Mo(110) with one threefold-site O atom per two top-layer Mo atoms (2×1 periodicity), F atom (bonded to C, and to Mo of the surface; one of 3 alike) of intact adsorbed hexafluorobutadiene, areal coverage of 0.89 per square nanometer | r2SCAN ΔSCF on r2SCAN+rVV10 geometries (remark: its lab check passed, but had no case like this; a bond of the surface opens) | core-level F 1s binding energy (from the Fermi level, calibrated to one measured line) 685.91 eV
α-cristobalite SiO2(101) with 2.4 OSiMe3 and 2.4 OH per nm², F atom (bonded to Si of the surface) of reacted F2 (split into F (on Si) and CH3F (with CH3 from the slab, with no bond to the surface)), coverage 0.61 per nm² | HSE06 ΔSCF on r2SCAN+rVV10 geometries (remark: its lab check passed, but had no case like this; one of several forms of this termination; other products may be lower) | core-level F 1s binding energy (from the vacuum level of the adsorbate-free surface, calibrated to one measured line) 691.18 eV
clean C54-TiSi2(001) slab, F atom (bonded to C; F-C 1.35 Å; one of 2 alike) of intact adsorbed hexafluorobutadiene, areal coverage of 0.64 per square nanometer | r2SCAN ΔSCF on r2SCAN+rVV10 geometries (remark: its lab check passed, but had no case like this; the thin slab distorts; the surface is metastable, as it has a lower form; at best metastable, as a reacted form is lower) | core-level F 1s binding energy (from the Fermi level, calibrated to one measured line) 687.22 eV
hydroxylated (-111) face of monoclinic-phase HfO2 bearing 2.3 terminal and 2.3 bridging OH groups per square nanometer, F atom (bonded to C, and to Hf of the surface) of intact adsorbed CHF3, areal coverage of 0.76 per square nanometer | PBEsol ΔSCF on r2SCAN+rVV10 geometries (remark: its lab check passed, but had no case like this) | core-level F 1s binding energy (from the vacuum level of the adsorbate-free surface, calibrated to one measured line) 693.26 eV
clean Ir(111), F atom (bonded to C) of intact adsorbed CF, areal coverage of 0.98 per square nanometer | PBEsol ΔSCF on r2SCAN+rVV10 geometries (remark: its lab check passed, but had no case like this) | core-level F 1s binding energy (from the Fermi level, calibrated to one measured line) 685.76 eV
amorphous Si3N4 slab terminated by NH2 (4.3 nm⁻²) and NH (4.3 nm⁻²), F atom (bonded to Cl; accepting an H bond from N; one of 3 alike) of intact adsorbed ClF3, areal coverage of 0.86 per square nanometer | PBEsol ΔSCF on r2SCAN+rVV10 geometries (remark: its lab check passed, but had no case like this; one small patch, and a learned potential made the glass; the surface is metastable, as it has a lower form; at best metastable, as a reacted form is lower; less sure, as electrons probably drifted into a level that the hole pulls down) | core-level F 1s binding energy (from the vacuum level of the adsorbate-free surface, calibrated to one measured line) 688.33 eV
hydroxylated (0001) surface of α-Al2O3 with a bridging OH density of 15.3 nm⁻², F atom (in F3Sn; bonded to Sn; accepting an H bond from O; one of 3 alike) of reacted SnF4 (split into F3HOSn (with OH from the slab, on O) and F (on Al)), areal coverage of 0.73 per square nanometer | HSE06 ΔSCF on r2SCAN+rVV10 geometries (remark: its lab check passed, but had no case like this; other products may be lower) | core-level F 1s binding energy (from the vacuum level of the adsorbate-free surface, calibrated to one measured line) 689.31 eV
N-incorporated SiO2 on Si(001), added F atom (bonded to 1 Si at 1.60 Å; 0.1 Å into the amorphous SiO2 from the interface) at a Si dangling bond (backed by three Si) with added F (charge 0; 0.6 Å into the Si from the interface) in a stack | HSE06 ΔSCF (remark: atoms' shifts narrowly missed their lab check; one small model of the interface) | core-level F 1s binding energy (from the valence band maximum of Si, calibrated to one measured line) 684.92 eV
a-SiO2/a-InGaZnO4 stack, added F atom (bonded to 1 Ga at 1.90 Å and 1 In at 2.19 Å with an angle of 115°; 1.3 Å into the amorphous InGaZnO4 from the interface) at an O vacancy with added F (charge +1; 1.3 Å into the amorphous InGaZnO4 from the interface) in a stack | HSE06 ΔSCF (remark: atoms' shifts narrowly missed their lab check; one small model of the interface; includes a wider rearrangement of the stack) | core-level F 1s binding energy (from the valence band maximum of amorphous InGaZnO4, calibrated to one measured line) 682.85 eV
clean (110)-oriented RuAl surface, F atom (bonded to Al and Ru of the surface) of reacted SF4 (split into FS (on Ru), F (on Al) and 2 × F (on Al and Ru)), areal coverage of 1.00 per square nanometer | RPBE ΔSCF on r2SCAN+rVV10 geometries (remark: its lab check passed, but had no case like this; other products may be lower) | core-level F 1s binding energy (from the Fermi level, calibrated to one measured line) 684.11 eV
pristine am-InGaZnO4 surface, F atom (in a molecule with no bond to the surface; bonded to H; donating an H bond to O) of intact adsorbed HF, areal coverage of 0.86 per square nanometer | HSE06 ΔSCF on r2SCAN+rVV10 geometries (remark: its lab check passed, but had no case like this; one small patch, and a learned potential made the glass; at best metastable, as a reacted form is lower) | core-level F 1s binding energy (from the vacuum level of the adsorbate-free surface, calibrated to one measured line) 690.72 eV
clean (110)-oriented NiAl surface, F atom (bonded to 2 Al of the surface) of reacted WF6 (split into F5W (on Al and Ni) and F (on Al)), areal coverage of 1.08 per square nanometer | r2SCAN ΔSCF on r2SCAN+rVV10 geometries (remark: its lab check passed, but had no case like this; other products may be lower) | core-level F 1s binding energy (from the Fermi level, calibrated to one measured line) 684.91 eV
Ru(0001) fully covered with fcc-site H, F atom (in HF, which has no bond to the surface; bonded to H; donating an H bond to F) of reacted F2 (split into HF (with H from the slab, with no bond to the surface) and F (on Ru)), areal coverage of 0.99 per square nanometer | PBEsol ΔSCF on r2SCAN+rVV10 geometries (remark: its lab check passed, but had no case like this; other products may be lower) | core-level F 1s binding energy (from the Fermi level, calibrated to one measured line) 685.29 eV
clean W(110), F atom (bonded to Si) of intact adsorbed SiF4, areal coverage of 0.88 per square nanometer | RPBE ΔSCF on r2SCAN+rVV10 geometries (remark: its lab check passed, but had no case like this; partly dissociated, with a bond stretched by over 18%; at best metastable, as a reacted form is lower) | core-level F 1s binding energy (from the Fermi level, calibrated to one measured line) 685.65 eV
Si(111) surface with each outermost Si atom capped by one H atom, F atom (bonded to Si of the surface; accepting an H bond from F) of reacted XeF2 (split into Xe (with no bond to the surface), F (on Si) and HF (with H from the slab, with no bond to the surface)), areal coverage of 0.87 per square nanometer | r2SCAN ΔSCF on r2SCAN+rVV10 geometries (remark: its lab check passed, but had no case like this; other products may be lower) | core-level F 1s binding energy (from the vacuum level of the adsorbate-free surface, calibrated to one measured line) 690.72 eV
clean Cu(111), F atom (bonded to N; one of 2 alike) of intact adsorbed NF2, areal coverage of 1.14 per square nanometer | r2SCAN ΔSCF on r2SCAN+rVV10 geometries (remark: its lab check passed, but had no case like this) | core-level F 1s binding energy (from the Fermi level, calibrated to one measured line) 684.44 eV
fluorinated bixbyite Y2O3(111), with 3.1 bridging F per nm², surface F atom (bonded to 3 Y; 0.2 Å below the surface's top heavy atom; one of 3 alike) | PBEsol ΔSCF on r2SCAN+rVV10 geometries (remark: its lab check passed, but had no case like this) | core-level F 1s binding energy (from the vacuum level, calibrated to one measured line) 690.00 eV
(3NH2 + NH3)/AlN(0001) with one adsorbate on each top-layer Al, F atom (in HF, which has no bond to the surface; bonded to H; donating an H bond to F) of reacted F2 (split into HF (with H from the slab, with no bond to the surface) and F (on Al)), areal coverage of 1.00 per square nanometer | r2SCAN ΔSCF on r2SCAN+rVV10 geometries (remark: its lab check passed, but had no case like this; the slab has an unscreened polarization field; the slab's own field lowers the top's lines by roughly 0.55 eV against the substrate's; other products may be lower) | core-level F 1s binding energy (from the vacuum level of the adsorbate-free surface, calibrated to one measured line) 690.67 eV
clean (100)-oriented TiN surface, F atom (bonded to Ti of the surface; one of 4 alike) of reacted SF6 (split into F2S (with no bond to the surface) and 4 × F (on Ti)), areal coverage of 0.86 per square nanometer | RPBE ΔSCF on r2SCAN+rVV10 geometries (remark: its lab check passed, but had no case like this; other products may be lower) | core-level F 1s binding energy (from the Fermi level, calibrated to one measured line) 683.67 eV
NiSi(010) (clean surface, Pnma indexing, b = shortest axis), F atom (in C4F5; bonded to C; F-C 1.40 Å) of reacted hexafluorobutadiene (split into C4F5 (on Ni and Si) and F (on Si)), areal coverage of 0.89 per square nanometer | r2SCAN ΔSCF on r2SCAN+rVV10 geometries (remark: its lab check passed, but had no case like this; the thin slab distorts; the surface is metastable, as it has a lower form; other products may be lower) | core-level F 1s binding energy (from the Fermi level, calibrated to one measured line) 684.97 eV
Al2O3 (amorphous) on Ga2O3(-201) (β phase), added F atom (bonded to 3 Ga at 1.95 to 2.19 Å; 1.1 Å into the β-Ga2O3 from the interface) at an O vacancy with added F (charge +1; 1.1 Å into the β-Ga2O3 from the interface) in a stack | HSE06 ΔSCF (remark: atoms' shifts narrowly missed their lab check; one small model of the interface; the glass has partly ordered) | core-level F 1s binding energy (from the valence band maximum of β-Ga2O3, calibrated to one measured line) 683.98 eV